Crystal; Case; Theory; Remark; Result
the aqueous cleavage of the Si-Si bond of SiH(OSiH3)2-SiH3 (a cluster model of silicon's native oxide) by F⁻ with NH4⁺; 3 further explicit waters, etchant at 1 mol/L, its parts already together, associative path; ωB97M-V/SMD//B3LYP-D4; "this method missed its lab check; the change with temperature is unreliable; B3LYP-D4 and ωB97M-V disagree, so the saddle may be misplaced"; "Gibbs energy barrier at 80 °C (largest rise from the reactants or any minimum reached first) 66.2 kJ/mol; log10 of the Eyring rate per bond in s⁻¹ (80 °C, 1 mol/L of preassociated etchant) 3.1"
Si–Si bond rupture in aqueous medium with F⁻ as the etching species (silicon represented by the cluster Si(OH)3–SiH2SiH3); 3 added explicit waters, c(etchant) = 1 mol/L, along the associative path; ωB97M-V/SMD//B3LYP-D4; "this method missed its lab check; the change with temperature is unreliable"; "Gibbs energy barrier at 80 °C (largest rise from the reactants or any minimum reached first) 51.4 kJ/mol; log10 of the Eyring rate per bond in s⁻¹ (80 °C, 1 mol/L of etchant) 5.3"
the aqueous cleavage of the Si-O bond of SiF3-OHf(OH)3 (a cluster model of a silicate of Hf) by HF2⁻; 3 further explicit waters, etchant at 1 mol/L, associative path; ωB97M-V/SMD//B3LYP-D4; "this method missed its lab check; the change with temperature is unreliable; the metal has fewer neighbors than in many solids, so may react far more easily than its film; the metal may hold too few waters; forms with a further bridge, which can be much lower, were left out"; "Gibbs energy barrier at 80 °C (largest rise from the reactants or any minimum reached first) 54.9 kJ/mol; log10 of the Eyring rate per bond in s⁻¹ (80 °C, 1 mol/L of etchant) 4.7"
the aqueous oxidation of the Ge-H bond of GeH3-H by H2SO5; 3 further explicit waters, etchant at 1 mol/L, its parts already together, one-step oxidation; ωB97M-V/SMD//B3LYP-D4; "this method missed its lab check; the change with temperature is unreliable; B3LYP-D4 and ωB97M-V disagree, so the saddle may be misplaced; probably too high, as this functional overestimates saddles with a long O-O bond; ωB97M-V's barriers for Ge and SiGe are far above those from measured etch rates"; "Gibbs energy barrier at 80 °C (largest rise from the reactants or any minimum reached first) 139.3 kJ/mol; log10 of the Eyring rate per bond in s⁻¹ (80 °C, 1 mol/L of preassociated etchant) -7.7; Gibbs energy barrier at 130 °C (largest rise from the reactants or any minimum reached first) 145.8 kJ/mol; log10 of the Eyring rate per bond in s⁻¹ (130 °C, 1 mol/L of preassociated etchant) -6.0"
NH3-facilitated water attack on cluster-modeled SiGe (SiH(OH)2-GeH3) with Si-Ge bond rupture in an aqueous medium; 3 added explicit waters, c(etchant) = 1 mol/L, along the associative path; ωB97M-V/SMD//B3LYP-D4; "this method missed its lab check; the change with temperature is unreliable; ωB97M-V's barriers for Ge and SiGe are far above those from measured etch rates"; "Gibbs energy barrier at 80 °C (largest rise from the reactants or any minimum reached first) 64.4 kJ/mol; log10 of the Eyring rate per bond in s⁻¹ (80 °C, 1 mol/L of etchant) 3.3"
Ga-O bond breaking by F⁻(aq) in Ga2O3 modeled as a Ga(OH)2(H2O)-OGa(OH)2(H2O) cluster; microsolvated by 3 extra waters, 1 mol/L etchant, metal binds the entering ligand first; ωB97M-V/SMD//B3LYP-D4; "this method missed its lab check; the change with temperature is unreliable; the metal has fewer neighbors than in many solids, so may react far more easily than its film; the metal may hold too few waters; ωB97M-V's barriers on metals are below measured ones; forms with a further bridge, which can be much lower, were left out"; "Gibbs energy barrier at 80 °C (largest rise from the reactants or any minimum reached first) 34.6 kJ/mol; log10 of the Eyring rate per bond in s⁻¹ (80 °C, 1 mol/L of etchant) 7.8"
wet-etch reaction in which liquid water breaks the Si-Si bond of silicon modeled as a SiH2(SiH3)-SiH3 cluster; cluster-continuum, 1 added explicit waters, pure H2O, direct pathway without adduct intermediate; ωB97M-V/SMD//B3LYP-D4; "this method missed its lab check; the change with temperature is unreliable"; "Gibbs energy barrier at 80 °C (largest rise from the reactants or any minimum reached first) 165.8 kJ/mol; log10 of the Eyring rate per bond in s⁻¹ (80 °C, in pure water) -11.7; Gibbs energy barrier at 160 °C (largest rise from the reactants or any minimum reached first) 176.5 kJ/mol; log10 of the Eyring rate per bond in s⁻¹ (160 °C, in pure water) -8.3"
H3O⁺-mediated Ge–Si bond hydrolysis in Ge(SiH3)2(OH)–SiH3 (SiGe cluster model) in aqueous solution; direct mechanism with no adduct intermediate, 3 additional explicit waters, etchant concentration 1 mol/L; ωB97M-V/SMD//B3LYP-D4; "this method missed its lab check; the change with temperature is unreliable; probably too high, as the hydronium must stay beside the bond; ωB97M-V's barriers for Ge and SiGe are far above those from measured etch rates"; "Gibbs energy barrier at 80 °C (largest rise from the reactants or any minimum reached first) 191.6 kJ/mol; log10 of the Eyring rate per bond in s⁻¹ (80 °C, 1 mol/L of etchant) -15.5; Gibbs energy barrier at 160 °C (largest rise from the reactants or any minimum reached first) 206.8 kJ/mol; log10 of the Eyring rate per bond in s⁻¹ (160 °C, 1 mol/L of etchant) -12.0"